First-principles data

crystal & symmetry & method & max. principal κL (300 K, BTE, r2SCAN) [W m⁻¹ K⁻¹] \\
\hline
K2AgP & Cmcm, orthorhombic & DFT-r2SCAN & 2.04 \\
BaCaMgP2 & Cmc2_1, orthorhombic & r²SCAN+rVV10 & 3.40 \\
Na2PtSe2 & Cmc2_1, orthorhombic & r²SCAN+rVV10 & 4.84 \\
wurtzite MgSe & - & DFT-r2SCAN & 27.50 \\